Within PBEsol on rescaled r2SCAN geometries, a substrate-free layer, 1.89 nm thick, parallel to the (111) plane of scandium trialuminide in Pm-3m (8 ML, T = 300 K, I ∥ [10-1]) (remark: not checked against measurements) is found to have a Sharvin conductance per unit width with EF shifted by -0.2 eV of 11.0 G₀/nm, a Sharvin conductance per unit width with EF shifted by -0.1 eV of 11.0 G₀/nm, a Sharvin conductance per unit width with EF shifted by +0.1 eV of 8.64 G₀/nm and a Sharvin conductance per unit width with EF shifted by +0.2 eV of 9.45 G₀/nm.

A free-standing 0.77 nm thick (100) film of Ir in Fm-3m (4 atomic layers, with 6.7 Cl atoms/nm² adsorbed in an ordered layer on the top face, 300 K, current along [001]) was studied in PBEsol + non-self-consistent spin-orbit coupling on rescaled r2SCAN geometries (remark: not checked against measurements), where its Sharvin conductance per unit width with EF shifted by -0.2 eV equals 13.3 G₀/nm, its Sharvin conductance per unit width with EF shifted by -0.1 eV equals 13.5 G₀/nm, its Sharvin conductance per unit width with EF shifted by +0.1 eV equals 13.1 G₀/nm and its Sharvin conductance per unit width with EF shifted by +0.2 eV equals 11.6 G₀/nm.

Within DFT (r2SCAN), a substrate-free layer, 2.9 nm thick, parallel to the (110) plane of molybdenum in Im-3m (13 ML, T = 300 K, I ∥ [001]) (remark: not checked against measurements) is found to have a Sharvin conductance per unit width with EF shifted by -0.2 eV of 44.9 G₀/nm, a Sharvin conductance per unit width with EF shifted by -0.1 eV of 47.4 G₀/nm, a Sharvin conductance per unit width with EF shifted by +0.1 eV of 48.9 G₀/nm and a Sharvin conductance per unit width with EF shifted by +0.2 eV of 51.3 G₀/nm.

Within RPBE on rescaled r2SCAN geometries, a substrate-free layer, 0.44 nm thick, parallel to the (100) plane of cobalt disilicide in Fm-3m (3-atomic-layer slab, Si termination on both surfaces, 300 K, current ∥ [011]) (remark: not checked against measurements) is found to have a ballistic-limit G/W of 7.55 G₀/nm, a conductance per unit cross-section in the ballistic limit of 1.30 ×10¹⁵ S/m², a ballistic conductance per area normalized to the bulk value of 1.67 and a conductivity ratio σ/σ_bulk assuming equal, constant relaxation times of 1.73.

A substrate-free layer, 0.93 nm thick, parallel to the (111) plane of nickel disilicide in Fm-3m (atomic layers: 9, termination: Si on Ni (both faces), unrelaxed first interlayer spacing: 0.78 Å, temperature: 300 K, current direction: [1-21]) was studied in PBEsol on rescaled r2SCAN geometries (remark: not checked against measurements), where its ballistic-limit G/W equals 6.77 G₀/nm, its conductance per unit cross-section in the ballistic limit equals 0.562 ×10¹⁵ S/m², its ballistic conductance per area normalized to the bulk value equals 0.924 and its conductivity ratio σ/σ_bulk assuming equal, constant relaxation times equals 0.932.

Within RPBE on rescaled r2SCAN geometries, a substrate-free layer, 0.5 nm thick, parallel to the (001) plane of titanium monosilicide in Pnma (8-atomic-layer slab, Si/Ti-terminated on both sides with an as-cut spacing of 1.13 Å to the next Si/Ti layer, transport along [100] at 300 K) (remark: not checked against measurements) is found to have a ballistic-limit G/W of 2.57 G₀/nm, a conductance per unit cross-section in the ballistic limit of 0.394 ×10¹⁵ S/m², a ballistic conductance per area normalized to the bulk value of 1.62 and a conductivity ratio σ/σ_bulk assuming equal, constant relaxation times of 1.36.

Within RPBE on rescaled r2SCAN geometries, a substrate-free layer, 0.61 nm thick, parallel to the (110) plane of nickel monoaluminide in Pm-3m (slab of 3 atomic layers, ordered N adlayer (8.6 atoms/nm²) on the top surface, 300 K, transport along [1-10]) (remark: not checked against measurements) is found to have a Sharvin conductance per unit width with EF shifted by -0.2 eV of 3.02 G₀/nm, a Sharvin conductance per unit width with EF shifted by -0.1 eV of 3.13 G₀/nm, a Sharvin conductance per unit width with EF shifted by +0.1 eV of 3.38 G₀/nm and a Sharvin conductance per unit width with EF shifted by +0.2 eV of 2.58 G₀/nm.

Within PBEsol on rescaled r2SCAN geometries, a substrate-free layer, 0.76 nm thick, parallel to the (110) plane of copper in Fm-3m (slab of 6 atomic layers, ordered Cl adlayer (5.5 atoms/nm²) on the top surface, 300 K, transport along [001]) (remark: not checked against measurements) is found to have a Sharvin conductance per unit width with EF shifted by -0.2 eV of 6.95 G₀/nm, a Sharvin conductance per unit width with EF shifted by -0.1 eV of 7.30 G₀/nm, a Sharvin conductance per unit width with EF shifted by +0.1 eV of 8.60 G₀/nm and a Sharvin conductance per unit width with EF shifted by +0.2 eV of 8.39 G₀/nm.

Within RPBE on rescaled r2SCAN geometries, a free-standing 0.44 nm thick (100) film of RuSi in Pm-3m (3 atomic layers, both faces Si-terminated, 300 K, current along [011]) (remark: not checked against measurements) is found to have a Sharvin conductance per unit width with EF shifted by -0.2 eV of 4.86 G₀/nm, a Sharvin conductance per unit width with EF shifted by -0.1 eV of 4.88 G₀/nm, a Sharvin conductance per unit width with EF shifted by +0.1 eV of 5.61 G₀/nm and a Sharvin conductance per unit width with EF shifted by +0.2 eV of 5.47 G₀/nm.

A substrate-free layer, 3.01 nm thick, parallel to the (111) plane of rhodium aluminide in Pm-3m (35-atomic-layer slab, Al termination on both surfaces, 300 K, current ∥ [10-1]) was studied in PBEsol + non-self-consistent spin-orbit coupling on rescaled r2SCAN geometries (remark: not checked against measurements), where its Sharvin conductance per unit width with EF shifted by -0.2 eV equals 15.3 G₀/nm, its Sharvin conductance per unit width with EF shifted by -0.1 eV equals 15.9 G₀/nm, its Sharvin conductance per unit width with EF shifted by +0.1 eV equals 14.8 G₀/nm and its Sharvin conductance per unit width with EF shifted by +0.2 eV equals 15.9 G₀/nm.

A substrate-free layer, 4.02 nm thick, parallel to the (110) plane of AlIr in Pm-3m (19 ML, T = 300 K, I ∥ [001]) was studied in PBEsol on rescaled r2SCAN geometries (remark: not checked against measurements), where its Sharvin conductance per unit width with EF shifted by -0.2 eV equals 21.5 G₀/nm, its Sharvin conductance per unit width with EF shifted by -0.1 eV equals 21.4 G₀/nm, its Sharvin conductance per unit width with EF shifted by +0.1 eV equals 20.6 G₀/nm and its Sharvin conductance per unit width with EF shifted by +0.2 eV equals 24.7 G₀/nm.

Within RPBE on rescaled r2SCAN geometries, a free-standing 1.15 nm thick (111) film of Nb in Im-3m (12 atomic layers, 300 K, current along [1-21]) (remark: not checked against measurements; functionals differ widely on its moments) is found to have a ballistic-limit G/W of 7.20 G₀/nm, a conductance per unit cross-section in the ballistic limit of 0.482 ×10¹⁵ S/m², a ballistic conductance per area normalized to the bulk value of 0.261 and a conductivity ratio σ/σ_bulk assuming equal, constant relaxation times of 0.0967.

Within PBEsol on rescaled r2SCAN geometries, a substrate-free layer, 0.21 nm thick, parallel to the (100) plane of titanium mononitride in Fm-3m (1 monolayer, 300 K, transport along [001]) (remark: not checked against measurements) is found to have a ballistic-limit G/W of 3.42 G₀/nm, a conductance per unit cross-section in the ballistic limit of 1.26 ×10¹⁵ S/m², a ballistic conductance per area normalized to the bulk value of 1.11, a conductivity ratio σ/σ_bulk assuming equal, constant relaxation times of 0.641 and a majority-spin fraction of the ballistic conductance of 87 %.

A substrate-free layer, 1.19 nm thick, parallel to the (001) plane of platinum silicide in Pnma (atomic layers: 16, termination: Si on Pt (both faces), unrelaxed first interlayer spacing: 0.66 Å, temperature: 300 K, current direction: [100]) was studied in PBEsol on rescaled r2SCAN geometries (remark: not checked against measurements), where its ballistic-limit G/W equals 4.23 G₀/nm, its conductance per unit cross-section in the ballistic limit equals 0.276 ×10¹⁵ S/m², its ballistic conductance per area normalized to the bulk value equals 0.614 and its conductivity ratio σ/σ_bulk assuming equal, constant relaxation times equals 0.452.

A free-standing 1.79 nm thick (110) film of W in Im-3m (8 atomic layers, 300 K, current along [1-1-1]) was studied in RPBE on rescaled r2SCAN geometries (remark: not checked against measurements), where its ballistic-limit G/W equals 24.1 G₀/nm, its conductance per unit cross-section in the ballistic limit equals 1.03 ×10¹⁵ S/m², its ballistic conductance per area normalized to the bulk value equals 1.20 and its conductivity ratio σ/σ_bulk assuming equal, constant relaxation times equals 0.980.

Within PBEsol + non-self-consistent spin-orbit coupling on rescaled r2SCAN geometries, a free-standing 1.17 nm thick (001) film of WSi2 in I4/mmm (9 atomic layers, both faces Si-terminated and cut 1.29 Å above the next W layer, 300 K, current along [110]) (remark: not checked against measurements) is found to have a Sharvin conductance per unit width with EF shifted by -0.2 eV of 6.62 G₀/nm, a Sharvin conductance per unit width with EF shifted by -0.1 eV of 5.11 G₀/nm, a Sharvin conductance per unit width with EF shifted by +0.1 eV of 7.21 G₀/nm and a Sharvin conductance per unit width with EF shifted by +0.2 eV of 7.27 G₀/nm.